formula & space group & method & result \\
\hline
YSnF$_7$ & P2$_1$ & r2SCAN meta-GGA & refractive indices for light polarised (at θ = 85° from z and φ = 180° from x) 1.462; refractive indices for light polarised (along b) 1.470; refractive indices for light polarised (at θ = 5° from z and φ = 0° from x) 1.473 \\
GaPSe2S2 & P222 & r2SCAN and r2SCAN+rVV10 & refractive indices for light polarised (along a) 2.187; refractive indices for light polarised (along b) 2.263; refractive indices for light polarised (along c) 2.095 \\
MgGeF$_4$ & C2 & r2SCAN meta-GGA & refractive indices for light polarised (at θ = 77° from z and φ = 0° from x) 1.532; refractive indices for light polarised (at θ = 13° from z and φ = 180° from x) 1.542; refractive indices for light polarised (along b) 1.580 \\
CdBeTe$_2$ & Pmc2$_1$ & r2SCAN and r2SCAN+rVV10 & refractive indices for light polarised (along a) 2.640; refractive indices for light polarised (along b) 2.713; refractive indices for light polarised (along c) 2.714 \\
AlTiNbO6 & P42nm & r2SCAN meta-GGA & refractive indices for light polarised (across c) 2.303; refractive indices for light polarised (along c) 2.471 \\
BaZn3ScGaO7 & P63mc & r2SCAN meta-GGA & refractive indices for light polarised (across c) 1.985; refractive indices for light polarised (along c) 1.980 \\
WOBr$_4$ & I4 & r2SCAN and r2SCAN+rVV10 & refractive indices for light polarised (across c) 2.540; refractive indices for light polarised (along c) 2.312 \\
rhombohedral perovskite CsGeBr$_3$ & - & r2SCAN meta-GGA & refractive indices for light polarised (across c) 2.261; refractive indices for light polarised (along c) 2.234 \\